First-principles data

According to r²SCAN+rVV10 shifted to the HSE06 gap, ZrAg2Tl2Se4 [C2/m, monoclinic] has a calculated E_onset − E_g of 0.22 eV, an absorption threshold for vertical transitions at α = 10 μm⁻¹ of 2.11 eV, an α_dir(589 nm) of 9.8 per μm and a theoretical maximum power conversion efficiency of a 0.5 μm thick solar cell from direct absorption of 23.6 %. According to r²SCAN+U+rVV10 shifted to the HSE06 gap, Fe2CdTlBr8 [P1, triclinic] has a calculated E_onset − E_g of 0.16 eV, an absorption threshold for vertical transitions at α = 10 μm⁻¹ of 2.99 eV, an α_dir(589 nm) of 0.00 per μm and a theoretical maximum power conversion efficiency of a 0.5 μm thick solar cell from direct absorption of 17.2 %. At the r²SCAN shifted to the HSE06 gap level, RhAgF6 [P-1, triclinic] shows a calculated E_onset − E_g of 0.04 eV, an absorption threshold for vertical transitions at α = 10 μm⁻¹ of 1.60 eV, an α_dir(589 nm) of 84 per μm and a theoretical maximum power conversion efficiency of a 0.5 μm thick solar cell from direct absorption of 29.7 %. At the r²SCAN+rVV10 shifted to the HSE06 gap level, Sr2SnS3 [C2/c] shows a calculated E_onset − E_g of 0.08 eV, an absorption threshold for vertical transitions at α = 10 μm⁻¹ of 2.75 eV, an α_dir(589 nm) of 0.00 per μm and a theoretical maximum power conversion efficiency of a 0.5 μm thick solar cell from direct absorption of 9.6 %. According to r²SCAN+rVV10 shifted to the HSE06 gap, RbIn4Br5 [I4/m] has a calculated E_onset − E_g of 0.01 eV, an absorption threshold for vertical transitions at α = 10 μm⁻¹ of 3.02 eV, an α_dir(589 nm) of 0.00 per μm and a theoretical maximum power conversion efficiency of a 0.5 μm thick solar cell from direct absorption of 17.0 %. At the r²SCAN shifted to the HSE06 gap level, CuBi2SbS5 [Cmc21, orthorhombic] shows a calculated E_onset − E_g of 0.16 eV, an absorption threshold for vertical transitions at α = 10 μm⁻¹ of 2.15 eV, an α_dir(589 nm) of 8.6 per μm and a theoretical maximum power conversion efficiency of a 0.5 μm thick solar cell from direct absorption of 28.6 %. According to r²SCAN+U+rVV10 shifted to the HSE06 gap, VRbBrCl4 [C2/m, monoclinic] has a calculated E_onset − E_g of 0.02 eV, an absorption threshold for vertical transitions at α = 10 μm⁻¹ of 3.11 eV, an α_dir(589 nm) of 0.00 per μm and a theoretical maximum power conversion efficiency of a 0.5 μm thick solar cell from direct absorption of 10.4 %. According to r²SCAN+rVV10 shifted to the HSE06 gap, Bi2SrBa3S [Immm, orthorhombic] has a calculated E_onset − E_g of 0.16 eV, an absorption threshold for vertical transitions at α = 10 μm⁻¹ of 1.64 eV, an α_dir(589 nm) of 24 per μm and a theoretical maximum power conversion efficiency of a 0.5 μm thick solar cell from direct absorption of 28.2 %. According to r²SCAN shifted to the HSE06 gap, Re2Nd4O11 [P42/n, tetragonal] (remark: 4f levels left out) has a calculated E_onset − E_g of 0.04 eV, an absorption threshold for vertical transitions at α = 10 μm⁻¹ of 2.63 eV, an α_dir(589 nm) of 4.8 per μm and a theoretical maximum power conversion efficiency of a 0.5 μm thick solar cell from direct absorption of 23.8 %. At the r²SCAN shifted to the HSE06 gap level, AgVO2F2 [P21/m] shows a calculated E_onset − E_g of 0.10 eV, an absorption threshold for vertical transitions at α = 10 μm⁻¹ of 2.97 eV, an α_dir(589 nm) of 0.00 per μm and a theoretical maximum power conversion efficiency of a 0.5 μm thick solar cell from direct absorption of 9.1 %. According to r²SCAN+rVV10 shifted to the HSE06 gap, Pu2K3SbTe6 [C2/m, monoclinic] has a calculated E_onset − E_g of 0.19 eV, an absorption threshold for vertical transitions at α = 10 μm⁻¹ of 3.23 eV, an α_dir(589 nm) of 0.83 per μm and a theoretical maximum power conversion efficiency of a 0.5 μm thick solar cell from direct absorption of 18.1 %. At the r²SCAN+rVV10 shifted to the HSE06 gap level, C24H22Cl2N4O6 [P-1, triclinic] shows a calculated E_onset − E_g of 0.72 eV, an absorption threshold for vertical transitions at α = 10 μm⁻¹ of 3.15 eV, an α_dir(589 nm) of 0.00 per μm and a theoretical maximum power conversion efficiency of a 0.5 μm thick solar cell from direct absorption of 4.3 %.